First-principles data

- cubic zirconium nitride (ZrN) in Fm-3m, migration of the chlorine interstitial, at rest Cl takes a site of N and pushes that atom out, under 1 bar of Cl2, as if the solution stayed dilute and no compound formed: PBEsol + harmonic transition-state theory on rescaled r²SCAN geometries and vibrations (remark: not checked against measurements; the small cell strains the interstitial, raising its energy; the small cell strains the saddle, raising its energy) log10 of the permeability in atoms/(m s) (100 °C) -101.1, log10 of the permeability in atoms/(m s) (400 °C) -48.3, log10 of the permeability in atoms/(m s) (800 °C) -23.7
- In-Ga-O in the amorphous phase (In:Ga at. ratio 2:1), O atom (bonded to 2 In and 1 Ga; to 3 In and 1 Ga without the defect; 3.06 Å from the defect) at an O vacancy holding one H (charge -1; as H on metal; the missing O was bonded to 2 In and 1 Ga; nearest metals In at 1.4 Å, In at 1.9 Å, Ga at 2.2 Å, In at 3.4 Å and In at 3.4 Å): DFT-r2SCAN (remark: not checked against measurements; a learned potential made the glass; metals trap two of the electrons, and in HSE06 such forms are almost never as stable as charge +1; without the cell's charged background, about 0.2 eV higher per unit of positive charge; with the core hole its sign may differ) initial-state O 1s binding-energy shift (relative to its element's mean in the defect-free film) -0.33 eV, initial-state O 1s binding-energy shift (relative to the same atom without the defect) -0.56 eV
- initially bare NiAl(110), after adsorbing 1.1 N per nm², 0.92 nm² cell: r²SCAN+rVV10 (remark: from a provisional projection) mean ICOHP of the intact back bonds to Al before the modification (surface Ni bonded to 1 N of the added atoms) -1.56 eV, mean ICOHP of the intact back bonds to Al after the modification (surface Ni bonded to 1 N of the added atoms) -1.28 eV
- gaseous HfCp(OH), name: (cyclopentadienyl)(hydroxo)hafnium: ωB97M-V without VV10//ωB97X-D3(BJ) (remark: not checked against measurements; spin-contaminated) mean static electronic polarizability 17.3 Å³
- aqueous conversion of [Hf(C3H2O4)(OH)3(H2O)]⁻ (distorted octahedral, singlet, ligand bound by 2 carboxyl O) to [Hf(C3H2O4)(OH)3(H2O)2]⁻ (octahedral, singlet, ligand bound by 1 carboxyl O), balanced by liquid water; ligand, in any protonation state: malonate: r²SCAN-D4/SMD//B3LYP-D4 with no outer waters (remark: not checked against measurements) standard Gibbs energy change at 25 °C 14.1 kJ/mol
- aluminum arsenide (AlAs), substitutional tin on the aluminum site, μ_i = μ_i(pure element) for every species: r²SCAN with HSE06 band edges (remark: not checked against measurements) formation energy with Fermi level in mid gap 1.26 eV, most stable charge with Fermi level in mid gap 1 e
- cubic intermetallic OsAl in Pm-3m, osmium-site vacancy: r²SCAN + dilute-defect thermodynamics (remark: not checked against measurements) effective formation energy at low temperature (stoichiometric crystal) 1.50 eV
- gas-phase dissociative ionization e⁻ + ZnCl(iPr-amd) → ZnCl + iPr-amd⁺ (rearranged) + 2 e⁻, iPr-amd: N,N'-diisopropylacetamidinato: r²SCAN-D4//ωB97X-D3(BJ) (remark: not checked against measurements) thermochemical threshold energy at 0 K 9.31 eV
- cubic Rh in Fm-3m, atomic oxygen adsorbed on the (111) surface, close-packed B step (triangular riser) of the non-reconstructed (332) vicinal face, 12.3 Å terrace width, O line density 1 per 8.0 Å of step: RPBE on rescaled PBEsol geometries (remark: not checked against measurements) binding energy to the step (from its best terrace site to its best step site, positive if it gathers at steps) 0.24 eV, change in the step energy per length (on moving the O from the terrace to the step) -29 meV/Å, log10 of the ratio of its best step site's occupancy to its best terrace site's (dilute Boltzmann estimate at 25 °C) 4.0, log10 of the ratio of its best step site's occupancy to its best terrace site's (dilute Boltzmann estimate at 200 °C) 2.5, log10 of the ratio of its best step site's occupancy to its best terrace site's (dilute Boltzmann estimate at 400 °C) 1.8
- amorphous SiO2 with 4.1 OH per nm², reaction O-H* + HfCp(OMe)3 → O-Hf(C5H5)(OMe)2* + MeOH (HfCp(OMe)3 = (cyclopentadienyl)trimethoxohafnium), 1.45 nm² cell: rev-vdW-DF2//r²SCAN+rVV10 (remark: r2SCAN+rVV10 missed its lab check on barriers; one patch of a glass that a learned potential made; the slab has a lower form) activation barrier (from the adsorbed state) 0.36 eV, transition-state energy (relative to the separated reactants) -1.00 eV
- the reaction CH2CHCH* → CHCHCH* + H* on Al-terminated θ-CuAl2(001): RPBE//rev-vdW-DF2 (remark: not checked against measurements) reaction energy (each species adsorbed separately) 0.27 eV
- polar o-phase of HfO2 (Pca2_1) with Si substituting 3.12% of the cations and 3.12% of the O sites left vacant without charge compensation, 0 GPa, Hf31SiO62 quasirandom supercell, single configuration: DFT (LDA) (remark: not checked against measurements) lattice constant a 5.179 Å, lattice constant b 4.957 Å, lattice constant c 4.958 Å
- gas-phase reaction Sr(C5Me5)2 + H2O → Sr(C5Me5)(OH) + C5Me5H: transition-state theory on r²SCAN-D4//PBE0-D3(BJ) (remark: not checked against measurements; the saddle lies below the separated products; the reactants first form a complex; the barrier from the reactants' complex may be much higher) log10 of the rate per molecule in s⁻¹ under 100 Pa of the co-reactant (200 °C) 4.2, log10 of the rate per molecule in s⁻¹ under 100 Pa of the co-reactant (300 °C) 4.5, log10 of the rate per molecule in s⁻¹ under 100 Pa of the co-reactant (400 °C) 4.2
- gas-phase reaction HfMe4 + NH3 → HfMe3(NH2) + CH4: CCSD(T)//PBE0-D3(BJ) (remark: not checked against measurements) reaction enthalpy at 298 K -122.4 kJ/mol
- the reaction NbCl* + H* → Nb* + HCl* on Si-terminated NbSi2(10-12): harmonic transition-state theory on rev-vdW-DF2 (remark: this method missed its lab check on barriers) log10 of the forward rate constant in s⁻¹ (200 °C, per site at unit coverages) -16.0, log10 of the forward rate constant in s⁻¹ (300 °C, per site at unit coverages) -11.0, log10 of the forward rate constant in s⁻¹ (400 °C, per site at unit coverages) -7.4
- TiN(001)/a-HfO2/TiN(001) stack with 5.2 extra O atoms per nm², added F atom (bonded to 5 Ti at 2.17 to 2.38 Å; 2.3 Å into the electrode from the electrode's outer plane) at interstitial F (2.3 Å into the electrode from the electrode's outer plane) in a stack: DFT-r2SCAN (remark: one small model of the interface; the stack has a lower, rebuilt form; includes a wider rearrangement of the stack; atoms move off their sites; a lower structure may be missing) Bader charge of F (ground state) -0.88 e